{"compound": "monoclinic hafnium oxide", "space_group": "P21/c, no. 14", "system": "Nb–H complex (Nb_Hf–H_i), charge 0, atom: Hf with 7 O at 2.03 to 2.26 Å, 3.5 Å from the defect", "method": "r2SCAN ΔSCF", "remark": "such values missed their lab check, which had only other elements; the frozen core may make Hf's shifts 10 to 20% too large", "core-level Hf 4f binding-energy shift (relative to the perfect crystal) [eV]": -0.16, "initial-state part of the Hf 4f shift (relative to the perfect crystal) [eV]": -0.15, "final-state (screening) part of the Hf 4f shift (relative to the perfect crystal) [eV]": -0.01}
{"compound": "Si(001)-supported HfO2/SiO2 containing La dopants", "system": "Hf atom (bonded to 6 O at 2.03 to 2.11 Å; 5.3 Å into the amorphous HfO2 from the SiO2/HfO2 interface nearest the channel's lower face) in a stack", "method": "r2SCAN ΔSCF on HSE06 geometries", "remark": "atoms' shifts narrowly missed their lab check; one small model of the interface; a final state kept from drawing electrons into an empty level; the frozen core made Hf's shifts 21% too large in test molecules", "core-level Hf 4f binding-energy shift (relative to the mean line inside the amorphous HfO2) [eV]": -0.33}